compound & system & method & remark & result \\
\hline
w-aluminium nitride & S–S defect pair ($\mathrm{S_{N}}$–$\mathrm{S_{N}}$), charge -1, spin 1/2, about Cs symmetry, nucleus: S with 4 Al at 2.21 to 2.37 Å, part of the defect, 3.35 Å from the atom with the most spin & r2SCAN on HSE06 geometries & the isotropic part lacks core polarization & isotropic hyperfine parameter a for ³³S 0.69 MHz; ³³S axial hyperfine coupling constant b (where A∥ = a + 2b) 0.05 MHz \\
homogeneous gas-phase protolytic reaction between TaH$_2$Br$_3$ and H$_2$ producing TaH$_3$Br$_2$ and HBr & - & transition-state theory with Eckart tunneling on PBE0-D3(BJ)//ωB97X-D3(BJ) & the same calculation in ωB97M-V missed its lab check on rates & log10 rate constant (cm3 molecule-1 s-1, 100 °C, high-P limit) -30.3; log10 rate constant (cm3 molecule-1 s-1, 200 °C, high-P limit) -26.3; log10 rate constant (cm3 molecule-1 s-1, 300 °C, high-P limit) -23.6; log10 rate constant (cm3 molecule-1 s-1, 400 °C, high-P limit) -21.8 \\